Simulation summary

With transition-state theory on rev-vdW-DF2//r2SCAN+rVV10, we obtain for the reaction O-H* + (O)2ZrCl2* → (O)3ZrCl* + HCl (later ligand exchange; following O-H* + ZrCl4 → O-ZrCl3* + HCl and then O-H* + O-ZrCl3* → (O)2ZrCl2* + HCl; the grafted Zr is bonded to two O and one OH of the surface) on OH-terminated amorphous SiO2 (4.1 OH/nm²) (1.45 nm² simulation cell) (remark: r2SCAN+rVV10 missed its lab check on barriers; one patch of a glass that a learned potential made; the products lie above the transition state) a log₁₀ of the first-order rate constant for barrier crossing at 100 °C, in s⁻¹ of 2.7, a log₁₀ of the first-order rate constant for barrier crossing at 200 °C, in s⁻¹ of 4.9, a log₁₀ of the first-order rate constant for barrier crossing at 300 °C, in s⁻¹ of 6.4 and a log₁₀ of the first-order rate constant for barrier crossing at 400 °C, in s⁻¹ of 7.5.
Calculations on an O vacancy (charge +2; 4.0 Å into the amorphous SiO2 from the interface; nearest its centre are Si at 2.0 Å, O at 2.2 Å and O at 2.4 Å) in a stack of SiO2 on (11-20) 4H-SiC with PBEsol on HSE06 geometries (remark: atoms' shifts narrowly missed their lab check; one small model of the interface) yield an O 1s ΔBE due to the defect (initial state, single atom, r = 3.6 Å from the defect centre) of 0.94 eV, a Si 2p ΔBE due to the defect (initial state, single atom, r = 3.6 Å from the defect centre) of 1.46 eV, an initial-state ΔBE(Si 2p) due to the defect (single atom, lower ΔBE of 2 site types 3.7 Å from defect center) of 0.73 eV and an initial-state ΔBE(Si 2p) due to the defect (single atom, higher ΔBE of 2 site types 3.7 Å from defect center) of 1.48 eV.
Calculations on the etch step *ZrF5 + HCl(g) → *ZrF5-Cl + H (on 1 O) (HCl splitting its H-Cl bond) on fluorinated monoclinic ZrO2(-111), with 18.0 F per nm² (lateral cell size: 1.33 nm²) with rev-vdW-DF2//r2SCAN+rVV10 (remark: not checked against measurements; the surface is metastable, as it has a lower form) yield a ΔE_ads prior to reaction (< 0 when bound) of -0.30 eV.
Calculations on Ti substituting for Si at the Σ11 (113)[1-10] symmetric tilt grain boundary in fluorite CoSi2 (one solute atom per 0.94 nm²) with RPBE (remark: not checked against measurements; the fracture surfaces are metastable) yield a Δ(2γ_int) per solute atom in the Rice-Wang model, solute in the as-cleaved position (negative = embrittling) of 0.27 eV.
Calculations on an Al self-interstitial in CaAl2 [Fd-3m] with r2SCAN + transition-state theory with r2SCAN vibrations (remark: this method missed its lab check on diffusion in compounds) yield a log10 of the defect diffusion coefficient in cm²/s at 300 °C of -4.0.
Calculations on the gas-phase reaction Ti(OH)(OMe)3 → Ti(OMe)3 + OH with a collision-limit estimate on CCSD(T)//PBE0-D3(BJ) (remark: not checked against measurements) yield a log10 of the upper-bound first-order rate constant (s⁻¹) in the high-pressure limit at 200 °C of -29.3, a log10 of the upper-bound first-order rate constant (s⁻¹) in the high-pressure limit at 300 °C of -20.9 and a log10 of the upper-bound first-order rate constant (s⁻¹) in the high-pressure limit at 400 °C of -14.9.
Calculations on the reaction RuO4 → RuO3* + O* at a full inhibitor layer of pyrrole (bound by pyrrole → C4H4N* + ½ H2; 4.0 per nm²), less one molecule per cell, on bare Cu(111) (1.48 nm² cell) with optB88-vdW//r2SCAN+rVV10 (remark: not checked against measurements; a structure isn't fully relaxed) yield a reaction energy from the separated reactants to the adsorbed products of -2.09 eV.
With r2SCAN + Landauer transport, we obtain for Si-site S in the (112)[1-10] symmetric tilt GB of MoSi2 (C11b) (1.22 solute atoms/nm²) (remark: this method missed its lab check on pure metals' clean boundaries; the functionals differ widely on the added resistance; may not be converged; sensitive to the cell, as the crystal has few channels) an impurity-induced excess boundary resistance (resistance × area) of 0.6 fΩ m², a resistance–area product (RA) of 15.5 fΩ m², an average electron reflection coefficient of 66.7 % and an areal Landauer conductance of 0.04319 ×10¹⁵ S/m².
With r2SCAN+rVV10//rev-vdW-DF2, we obtain for the reaction Ir(EtCp)* → Ir* + (EtCp)* on Ir(211) (remark: the same calculation in rev-vdW-DF2 missed its lab check; the saddle has no imaginary mode on a rigid slab; the barrier may be too low, as DFT didn't follow the whole path; a much lower path may exist) an Ea from the adsorbed reactant of 1.49 eV.
With r2SCAN+rVV10, we obtain for the removal of one surface atom as InF3(g) on InP(110) slab, initially bare, with F surface coverage of 4.1 atoms per square nanometre (in-plane supercell area: 1.47 nm2) (remark: not checked against measurements; a rebuilt layer, which a real surface needn't reach; an upper bound) a lowest-energy removal cost among the sites examined, any ligands taken off the surface of 5.04 eV.
Calculations on the B–Te pair (neutral atoms, isolated) (lowest potential curve found, separated-atom asymptote set to zero) with scalar-relativistic r2SCAN (remark: not checked against measurements) yield an interaction energy ΔE_int at 1 Å of 52.73 eV, an interaction energy ΔE_int at 1.1 Å of 33.84 eV, an interaction energy ΔE_int at 1.2 Å of 20.69 eV, an interaction energy ΔE_int at 1.3 Å of 11.53 eV, an interaction energy ΔE_int at 1.4 Å of 5.289 eV and an interaction energy ΔE_int at 1.5 Å of 1.162 eV.
With ωB97M-V/SMD//B3LYP-D4 with no outer waters, we obtain for [Pt(C6H5N3)(OH)(H2O)2]⁺ in aqueous solution (square planar, singlet, ligand bound by 1 ring N, protonated at ring N; ligand, in any protonation state: benzotriazole) a Wiberg bond index between Pt and the ring N of the ligand of 0.50, a Pt–hydroxido Wiberg BO of 0.56, a Pt–Ow Wiberg bond index (min) of 0.28 and a largest Pt–O(water) Wiberg bond index of 0.29.